Calculated properties

Task: estimate the TM result for MoPtSe<sub>3</sub>Te (Cm, no. 8) (external pressure of 1.5 GPa).
Answer: N(E) within ~0.2 eV of E<sub>F</sub> 0.670 states/eV per atom

Q: What does DFT-PBEsol give for AlB2-type USi<sub>2</sub> (biaxially strained by +3% in the (10-10) plane)?
A: The N(E) within ~0.2 eV of E<sub>F</sub> is 1.827 states/eV per atom, the mean Fermi velocity ⟨v<sub>F</sub>⟩ is 1.704 10⁵ m/s, the spin polarization near the Fermi level is 47.05 %, the largest local magnetic moment (spin contribution) is 1.376 Bohr magnetons, the strain energy per atom is 16.16 meV per atom and the average in-plane stress (σ<sub>xx</sub> + σ<sub>yy</sub>)/2 (tensile > 0) is 5.000 GPa.

Task: estimate the OFR2 result for ZrTe<sub>2</sub> (P6<sub>3</sub>mc, no. 186) (+3.6% strain along [11-20], no Poisson relaxation).
Answer: N(E) within ~0.2 eV of E<sub>F</sub> 0.247 states/eV per atom

Task: estimate the LDA (VWN) result for Ba2In (P-62m) (remark: doubtful).
Answer: N(E) within ~0.2 eV of E<sub>F</sub> 1.283 states/eV per atom

Q: What does DFT (r2SCAN) give for Mn<sub>4</sub>FePtNi<sub>4</sub> (P4mm, no. 99)?
A: The N(E) within ~0.2 eV of E<sub>F</sub> is 0.469 states/eV per atom, the spin polarization near the Fermi level is -40.70 %, the VRH shear modulus G is 78.38 GPa, the VRH Young's modulus is 202.9 GPa, the stiffness matrix element C11 is 230.2 GPa and the stiffness matrix element C12 is 118.3 GPa.

Task: estimate the DFT (r2SCAN) result for Ir<sub>3</sub>Te<sub>4</sub> (R-3m, no. 166).
Answer: N(E) within ~0.2 eV of E<sub>F</sub> 0.885 states/eV per atom

Q: What does hybrid DFT (HSE06) give for AgZn<sub>5</sub> (F-43m, no. 216)?
A: The N(E) within ~0.2 eV of E<sub>F</sub> is 0.221 states/eV per atom, the VRH shear modulus G is 7.91 GPa, the VRH Young's modulus is 22.95 GPa, the ν (Hill average) is 0.451, the longitudinal wave velocity of the polycrystalline aggregate is 3.378 km/s and the polycrystalline transverse sound velocity is 1.009 km/s.

Q: What does r2SCAN+rVV10 give for YFeIrSi<sub>2</sub> (I-4m2, no. 119) (biaxially strained by +2% in the (001) plane)?
A: The N(E) within ~0.2 eV of E<sub>F</sub> is 0.380 states/eV per atom, the strain energy per atom is 13.11 meV per atom and the average in-plane stress (σ<sub>xx</sub> + σ<sub>yy</sub>)/2 (tensile > 0) is 6.682 GPa.

Q: What does DFT (r2SCAN) give for SnZnSe<sub>2</sub> (P4/mmm, no. 123)?
A: The N(E) within ~0.2 eV of E<sub>F</sub> is 0.201 states/eV per atom and the mean Fermi velocity ⟨v<sub>F</sub>⟩ is 8.744 10⁵ m/s.

Q: What does rSCAN give for TaIr<sub>7</sub> (Fm-3m, no. 225)?
A: The N(E) within ~0.2 eV of E<sub>F</sub> is 0.772 states/eV per atom.

Task: estimate the vdW-DF-C09 result for Y<sub>3</sub>CoTe (P2<sub>1</sub>/m, no. 11) (+4.5% shear deformation between [010] and [100]).
Answer: N(E) within ~0.2 eV of E<sub>F</sub> 0.758 states/eV per atom

Q: What does DFT-PBEsol give for MgCu2SnTe4 (Amm2)?
A: The N(E) within ~0.2 eV of E<sub>F</sub> is 0.290 states/eV per atom.

Task: estimate the DFT-PBEsol result for PbHgSe2 (P4/mmm) (on the lattice of PbHgTe2).
Answer: N(E) within ~0.2 eV of E<sub>F</sub> 0.509 states/eV per atom

Task: estimate the DFT (LDA) result for SnNi<sub>3</sub>S<sub>4</sub> (P-43m, no. 215).
Answer: N(E) within ~0.2 eV of E<sub>F</sub> 0.823 states/eV per atom

Task: estimate the DFT (LDA) result for rhombohedral LaFeO<sub>3</sub> (+1% axial strain in the [11-20] direction) (remark: doubtful: the cells may differ in a second way, such as a distortion that only some of them made, so their differences needn't come from the stated change).
Answer: N(E) within ~0.2 eV of E<sub>F</sub> 0.473 states/eV per atom and spin polarization near the Fermi level -49.06 %

Q: What does r2SCAN+SOC give for TaCo (Pnma)?
A: The N(E) within ~0.2 eV of E<sub>F</sub> is 0.565 states/eV per atom.

Q: What does DFT-PBEsol give for D023 MnPd<sub>3</sub> (biaxially strained by -2% in the (100) plane)?
A: The N(E) within ~0.2 eV of E<sub>F</sub> is 0.916 states/eV per atom, the spin polarization near the Fermi level is 2.13 %, the largest local magnetic moment (spin contribution) is 3.829 Bohr magnetons, the strain energy per atom is 6.105 meV per atom and the average in-plane stress (σ<sub>xx</sub> + σ<sub>yy</sub>)/2 (tensile > 0) is -3.720 GPa.
Experimentally, unstrained MnPd3 (tetragonal, I4/mmm) has an ordered moment of 4.1 μB (for Mn, 77 K).

Q: What does DFT-PBEsol give for Rh<sub>3</sub>Ni<sub>7</sub> (C2/m, no. 12)?
A: The N(E) within ~0.2 eV of E<sub>F</sub> is 1.701 states/eV per atom, the spin polarization near the Fermi level is -34.02 % and the largest local magnetic moment (spin contribution) is 0.644 Bohr magnetons.

Task: estimate the hybrid DFT (HSE06) result for NbNi2Al3 (P4/mmm).
Answer: N(E) within ~0.2 eV of E<sub>F</sub> 0.258 states/eV per atom

Task: estimate the hybrid DFT (HSE06) result for B2 TiRu (-1.5% strain along [111], no Poisson relaxation).
Answer: N(E) within ~0.2 eV of E<sub>F</sub> 0.156 states/eV per atom, mean Fermi velocity ⟨v<sub>F</sub>⟩ 9.062 10⁵ m/s, strain energy per atom 4.703 meV per atom and longitudinal stress in uniaxial tension (+) or compression (−) -6.260 GPa

Q: What does r2SCAN+D3(BJ) give for 1T-SiTe<sub>2</sub>?
A: The N(E) within ~0.2 eV of E<sub>F</sub> is 0.417 states/eV per atom and the mean Fermi velocity ⟨v<sub>F</sub>⟩ is 4.991 10⁵ m/s.

Task: estimate the SCAN result for Nb<sub>2</sub>Mn<sub>3</sub>Co (R-3m, no. 166).
Answer: N(E) within ~0.2 eV of E<sub>F</sub> 0.984 states/eV per atom

Task: estimate the BEEF-vdW result for SbOI<sub>3</sub> (C2/m, no. 12).
Answer: N(E) within ~0.2 eV of E<sub>F</sub> 0.510 states/eV per atom

Q: What does PBEsol+SOC give for HfPo (P6<sub>3</sub>/mmc, no. 194)?
A: The N(E) within ~0.2 eV of E<sub>F</sub> is 0.317 states/eV per atom.

Q: What does DFT (r2SCAN) give for BaZrAs<sub>2</sub> (P6<sub>3</sub>/mmc, no. 194) (biaxially strained by +0.5% in the (10-10) plane)?
A: The N(E) within ~0.2 eV of E<sub>F</sub> is 0.154 states/eV per atom, the strain energy per atom is 0.500 meV per atom and the average in-plane stress (σ<sub>xx</sub> + σ<sub>yy</sub>)/2 (tensile > 0) is 0.647 GPa.

Q: What does HISS give for Ti<sub>2</sub>Nb<sub>3</sub>Ru<sub>5</sub> (P4/mmm, no. 123) (+3% shear deformation between [001] and [110])?
A: The N(E) within ~0.2 eV of E<sub>F</sub> is 0.453 states/eV per atom, the strain energy per atom is 4.660 meV per atom and the shear stress σ<sub>s</sub> is 3.313 GPa.

Task: estimate the r2SCAN+D3(BJ) result for CaO<sub>4</sub> (P2/m, no. 10).
Answer: N(E) within ~0.2 eV of E<sub>F</sub> 0.882 states/eV per atom

Q: What does DFT (r2SCAN) give for A15 V<sub>3</sub>Sn (Pm-3n, no. 223)?
A: The N(E) within ~0.2 eV of E<sub>F</sub> is 1.425 states/eV per atom.

Task: estimate the rVV10 result for Ti<sub>2</sub>MoSe<sub>2</sub>Te<sub>4</sub> (P3m1, no. 156).
Answer: N(E) within ~0.2 eV of E<sub>F</sub> 0.557 states/eV per atom

Q: What does MS-PBEl give for Hf2WC2N (Imm2)?
A: The N(E) within ~0.2 eV of E<sub>F</sub> is 0.303 states/eV per atom.

Task: estimate the DFT (r2SCAN) result for Sr<sub>2</sub>AgAuBi<sub>2</sub> (P-4m2, no. 115) (+2% axial strain in the [100] direction).
Answer: N(E) within ~0.2 eV of E<sub>F</sub> 0.057 states/eV per atom, strain energy per atom 1.621 meV per atom and longitudinal stress in uniaxial tension (+) or compression (−) 0.835 GPa

Q: What does SCAN give for AuZrP₂ (P4/nmm)?
A: The N(E) within ~0.2 eV of E<sub>F</sub> is 0.354 states/eV per atom.